Compound, Symmetry, System, Functional, Remark, Result
C20H16Br2, P-1, at p = 1.5 GPa, DFT-LDA, -, electron effective mass 1.57 electron masses
KAg2AsCl6, R3, fixed KAg2SbCl6 cell, r2SCAN meta-GGA, doubtful: it relaxed to a cell whose proportions differ from the given one's by over 8%, computed smallest direct gap 3.114 eV
Ru7Ni, Fm-3m, -, SCAN+rVV10, doubtful, density of states within about 0.2 eV of the Fermi level 0.888 states/eV per atom
selenium disulphide (SeS2), P6_3/mmc, -, SCAN, -, computed band gap 0.23 eV